Simulation summary

HfSSe stacked AbC CaB on a HfS₂ layer, its S side down and Se side up (S-Hf-Se), atomic planes listed from the bottom, A/B/C for anions, layers strained to share one in-plane unit cell by optB86b-vdW (remark: not checked against measurements) -> electrostatic potential step (vacuum above minus below) 3.2 mV
parallel bilayer of CdI2-type ZnBr2 on PtSe2 in AbC CaB stacking, atomic planes listed from the bottom, A/B/C for anions, layers strained to share one in-plane unit cell by HSE06-D3(BJ) on r2SCAN+rVV10 geometries (remark: not checked against measurements) -> electrostatic potential step (vacuum above minus below) 69.3 mV
bilayer of WSiGeN4 (N-Si-N-W-N-Ge-N from the bottom) on MoSi2N4 in AbBcBbA CaAbAaC stacking, atomic planes listed from the bottom, A/B/C for anions, layers strained to share one in-plane unit cell by HSE06-D3(BJ) on r2SCAN+rVV10 geometries (remark: not checked against measurements) -> electrostatic potential step (vacuum above minus below) -705.6 mV
a bilayer of SnSSe (Se-Sn-S from the bottom) on ZrSe2 in AbC BcA stacking, sites lettered from the bottom, anions in capitals, strained to a common lattice by rev-vdW-DF2 (remark: not checked against measurements) -> electrostatic potential step (vacuum above minus below) -420.6 mV, interlayer shear mode of rigid layers 12.4 cm-1, interlayer breathing mode of rigid layers 30.7 cm-1
HfSSe stacked AbC CaB on a ZrS₂ layer, its Se side down and S side up (Se-Hf-S), atomic planes listed from the bottom, A/B/C for anions, layers strained to share one in-plane unit cell by HSE06-D3(BJ) on r2SCAN+rVV10 geometries (remark: not checked against measurements) -> electrostatic potential step (vacuum above minus below) 68.0 mV
In₂Te₃/In₂Te₃ bilayer with α-In₂Se₃-type layers, octahedral sides outward and stacking sequence AcBbA BcCaB, atomic planes listed from the bottom, A/B/C for anions and a/b/c for cations by rev-vdW-DF2 (remark: not checked against measurements; a layer's own planes slip at some shifts, so it may keep its form only by symmetry) -> electrostatic potential step (vacuum above minus below) -43.3 mV, interlayer shear mode of rigid layers 11.1 cm-1, interlayer breathing mode of rigid layers 18.1 cm-1, mean electrostatic potential at the upper layer's atoms minus the lower's -44.5 mV
bilayer of PtSSe (Se-Pt-S from the bottom) on H-MoTe2 in AbA BaC stacking, atomic planes listed from the bottom, A/B/C for anions, layers strained to share one in-plane unit cell by rev-vdW-DF2 (remark: not checked against measurements) -> electrostatic potential step (vacuum above minus below) -853.5 mV, interlayer shear mode of rigid layers 15.9 cm-1, interlayer breathing mode of rigid layers 26.7 cm-1
a 6-layer stack of MoS2 in AbA BcB AbA CaC BcB CaC stacking, sites lettered from the bottom, anions in capitals by HSE06-D3(BJ) on r2SCAN+rVV10 geometries (remark: not checked against measurements) -> electrostatic potential step (vacuum above minus below) 54.1 mV, out-of-plane 2D polarization (positive upward) 0.479 pC/m